First-principles data

[r2SCAN] amorphous ternary oxide containing indium and gallium in a mole ratio of 1 to 2, O atom (bonded to 2 In and 1 Ga; 3.36 Å from the defect) at an O vacancy (charge 0; the missing O was bonded to 3 In and 1 Ga; nearest metals In at 1.7 Å, Ga at 2.1 Å, In at 2.3 Å, In at 2.4 Å and Ga at 3.0 Å) (remark: not checked against measurements; a learned potential made the glass; with the core hole its sign may differ): initial-state O 1s binding energy relative to the average for oxygen in the defect-free film = 0.19 eV, initial-state O 1s core-level shift (CLS) from the same atom's binding energy in the pristine structure = 0.14 eV
[r2SCAN] amorphous ternary oxide containing indium and gallium in a mole ratio of 2 to 1, O atom (bonded to 3 In and 1 Ga; 3.54 Å from the defect) at interstitial H (charge -1; as a hydroxyl; nearest metals Ga at 2.4 Å, In at 2.5 Å, In at 2.6 Å, In at 2.6 Å and In at 2.9 Å) (remark: not checked against measurements; a learned potential made the glass; it may ionize in a larger cell; metals trap two of the electrons, and in HSE06 such forms are almost never as stable as charge +1; without the cell's charged background, about 0.2 eV higher per unit of positive charge; with the core hole its sign may differ): initial-state O 1s binding energy relative to the average for oxygen in the defect-free film = 0.05 eV, initial-state O 1s core-level shift (CLS) from the same atom's binding energy in the pristine structure = 0.02 eV
[r2SCAN] amorphous ternary oxide containing indium and zinc in a mole ratio of 1 to 2, O atom (bonded to 2 In and 1 Zn; 3.85 Å from the defect) at an O vacancy holding one H (charge +1; as H on metal; the missing O was bonded to 1 In and 3 Zn; nearest metals Zn at 1.7 Å, In at 1.9 Å, Zn at 2.2 Å, Zn at 2.7 Å and In at 3.3 Å) (remark: not checked against measurements; a learned potential made the glass; without the cell's charged background, about 0.2 eV higher per unit of positive charge; with the core hole its sign may differ): initial-state O 1s binding energy relative to the average for oxygen in the defect-free film = -0.85 eV, initial-state O 1s core-level shift (CLS) from the same atom's binding energy in the pristine structure = -0.14 eV
[r2SCAN] amorphous Ga-Zn oxide (Ga:Zn = 1:2), O atom (bonded to 1 Ga and 3 Zn; 2.92 Å from the defect) at an O vacancy holding one H (charge -1; as H on metal; the missing O was bonded to 2 Ga and 1 Zn; nearest metals Zn at 1.8 Å, Ga at 1.9 Å, Ga at 2.1 Å, Zn at 2.7 Å and Ga at 3.4 Å) (remark: not checked against measurements; a learned potential made the glass; metals trap two of the electrons, and in HSE06 such forms are almost never as stable as charge +1; without the cell's charged background, about 0.2 eV higher per unit of positive charge; with the core hole its sign may differ): initial-state O 1s binding energy relative to the average for oxygen in the defect-free film = 0.19 eV, initial-state O 1s core-level shift (CLS) from the same atom's binding energy in the pristine structure = -0.26 eV